DFT results

We ran r2SCAN on AgCu in Pm-3m and found that its formation enthalpy is 0.14 eV/atom.
We ran HSE06 on Al2CuTi3 in P4/mmm and found that its formation enthalpy is -0.29 eV/atom.
We ran HSE06 on Sc2HfAu2 in P-3m1 and found that its formation enthalpy is -0.43 eV/atom.
When PdTa2 in I4/mmm is calculated with r2SCAN+SOC, the formation enthalpy is -0.22 eV/atom.
We ran PET-OMat-S (machine-learned potential) on BiFeTe in P21/c and found that its formation enthalpy is 0.02 eV/atom.
When SeSr3Te2 in Immm is calculated with BLYP (remark: doubtful: it includes the strain energy of another functional's geometry), the formation enthalpy is -1.94 eV/atom.
When CdGa4O8Zn in R3m is calculated with r2SCAN, the formation enthalpy is -1.86 eV/atom.
We ran PBEsol on HfAuIn in F-43m and found that its formation enthalpy is -0.44 eV/atom.
When Ba2Pt2Zn in R-3m is calculated with r2SCAN, the formation enthalpy is -0.68 eV/atom.
We ran PET-OMat-S (machine-learned potential) on TaNb3BC3 in Cm and found that its formation enthalpy is -0.16 eV/atom.
When CdPdRhZn in F-43m is calculated with RPA@r2SCAN, the formation enthalpy is -0.41 eV/atom.
When TiNiSi2 in Pmn21 is calculated with PBEsol, the formation enthalpy is -0.64 eV/atom.
When CuO4Pb2Zn in P4/mmm is calculated with SevenNet-l3i5 (machine-learned potential), the formation enthalpy is -0.84 eV/atom.
When In7PSb6 in I-4m2 is calculated with PBEsol, the formation enthalpy is -0.07 eV/atom.
When Li3S4Sb in I-42m is calculated with LDA, the formation enthalpy is -0.93 eV/atom.
When Er2Ni2Sn in Immm is calculated with SevenNet-l3i5 (machine-learned potential) (remark: not the ground state), the formation enthalpy is -0.62 eV/atom.